- Fe₂CoPt₂Ir₃ intermetallic [#25], -1% equibiaxial strain in (010): GGA-PBEsol net moment 0.91 μB per atom
- B2 AlNi, same cell size and shape as NiMn: r²SCAN net moment 0.00 μB per atom